Formula, System, Method, Remark, Result
MoI4 on tetragonal MoSi2(112) with Si termination, -, r2SCAN+rVV10//rev-vdW-DF2, "the same calculation in rev-vdW-DF2 missed its lab check; some starts fell apart, so it may be short-lived", binding energy to the surface (negative if bound) -3.49 eV; formation energy E_f with respect to solid molybdenum and gaseous HI and H2 -4.84 eV
monoclinic P21/c HfO2 with 3.12% cation-site Sr doping and 1.56% of O sites vacant for charge compensation, "in-plane lattice fixed to the polar phase's (001) plane at +1% biaxial strain, most stable orientation of this phase, one Hf31SrO63 special quasirandom structure", DFT-LDA, not checked against measurements, smallest of the three pseudocubic lattice parameters 5.032 Å; intermediate edge length of the pseudocubic cell 5.182 Å; long-axis lattice parameter of the pseudocubic cell 5.245 Å
"amorphous mixed oxide of indium, gallium and zinc in the atomic proportions 1:1:2", "In atom (bonded to 5 O; to 6 O without the defect; 2.47 Å from the defect) at interstitial H (charge +1; as a hydroxyl; nearest metals In at 2.5 Å, In at 2.6 Å, Zn at 2.7 Å, In at 2.8 Å and Zn at 2.8 Å)", r²SCAN, "not checked against measurements; a learned potential made the glass; without the cell's charged background, about 0.2 eV higher per unit of positive charge; with the core hole its sign may differ", "ΔE_B(In 1s, initial state) with respect to the pristine-film In average 0.03 eV; In 1s binding energy shift in the initial-state approximation, relative to the same atom without the defect 0.13 eV"
the gas-phase reaction Si(tBu)(NMe2)3 → SiH(NMe2)3 + Me2C=CH2, -, CCSD(T)//PBE0-D3(BJ), not checked against measurements, enthalpy of activation at 298 K (one step) 360.0 kJ/mol